Computed values

[spin-polarized r2SCAN+rVV10 on geometries relaxed without spin] ferroelectric Pca2_1 ZrO2(001) film sandwiched between Ti-terminated TiN(111) electrodes under short-circuit conditions, 8 cation planes thick, rock-salt TiN strained to fit the film, abrupt single-domain model, polarization counted from cubic fluorite, with 1/2 N added for each outermost cation at its top interface (remark: not checked against measurements): energy of the up-polarized state relative to the down-polarized state = -0.23 J/m2